DFT results

Crystal  Method  Remark  Thermochemical threshold at 0 K [eV]
gas-phase dissociative electron attachment e⁻ + Ga(vinyl)3 → Ga(vinyl)2 + C2H3⁻  r2SCAN-D4//ωB97X-D3(BJ)  not checked against measurements  2.92
electron-induced fragmentation of gas-phase CdS into S⁺, a neutral cadmium atom and 2 outgoing electrons  ωB97M-V//ωB97X-D3(BJ)  not checked against measurements  11.44